Calculated properties

BaY2O4 (Fd-3m) by SevenNet-0 (machine-learned potential) -> B0 100 GPa